Calculated properties

K$_3$NaMg$_2$Sn$_2$ (Pm, No. 6) was studied in r²SCAN, where its conduction-band density-of-states effective mass equals 0.58 m₀, its electron effective density of states (Nc) at 300 K equals 1.1e+19 cm⁻³, its gap to the next-higher conduction band equals 0.17 eV, its effective mass (holes) equals 0.83 m₀, its hole DOS effective mass equals 1.1 m₀ and its valence band effective density of states N$_v$ at 300 K equals 2.9e+19 cm⁻³.